DFT results

## Ga₂O₃ (amorphous), O vacancy with one H 2.1 Å away (charge 0; as H on metal; the missing O was bonded to 3 Ga; the metals nearest to the vacant site are Ga at 1.1 Å, Ga at 1.8 Å, Ga at 3.0 Å, Ga at 3.5 Å and Ga at 3.7 Å)
hybrid DFT (HSE06) results
remark: not checked against measurements; a learned potential made the glass
energy relative to the average of the two neighboring charge states (positive if this form is never stable): 1.27 eV